Q: What does HISS give for oxygen interstitial (O_i) in amorphous In-Ga oxide with In:Ga = 1:1 (where, in charge state 0, a peroxide bond joins an O lying 2.00 Å from Ga and 2.16 Å from In to an O lying 2.22, 2.34 and 2.53 Å from three In atoms, E_F at the conduction band bottom, referenced to half the energy of O2) (remark: a learned potential made the glass; not checked against measurements, and a related check on crystals missed; one site in one model; includes a lasting rearrangement of the glass)?
A: The E_form, charge state -2 is -2.27 eV.

Task: estimate the r²SCAN+rVV10 result for a loss peak (mostly the symmetric N-H stretch of hydrogen-bonded NH2 bonded to Si) in the infrared difference spectrum (after less before, reacting groups only, field normal to the surface, 20 cm-1 line width) of the step N-H* + Hf(NMe2)4 → N-Hf(NMe2)3* + HNMe2 on β-Si3N4(10-10) with 4.5 NH2 and 4.5 NH per nm² (1.3 nm² cell) (remark: not checked against measurements; the product may have lower forms).
Answer: integrated IR intensity of a single line as high as the loss peak, per cell 9.6 km/mol

Q: What does DFT-HSE06 give for interstitial H near the interface of Si3N4 with Al0.25Ga0.75N of either polarity (2.0 Å into the amorphous Si3N4 from interface 2, the N face, (000-1), of Al0.25Ga0.75N against Si3N4, bonded to 1 N at charge +1, bonded to 1 N at charge -1, Fermi level at the VBM of Al0.25Ga0.75N, against H2 molecules) (remark: one site in one model; the defect moves or rebonds away from this site; the H stays a proton, with its electrons on the stack's own atoms; not checked against measurements)?
A: The E_form(q = 0) is 0.03 eV.

Q: What does r²SCAN+rVV10 give for one Ar atom on free-standing monolayer h-BN with a 13-atom hole (the three rings about one B) whose 9 rim atoms each carry one H (remark: r2SCAN+rVV10 missed its lab check on the few such cases measured)?
A: The E(physisorbed system) − E(clean surface) − E(free adsorbate) is -0.145 eV.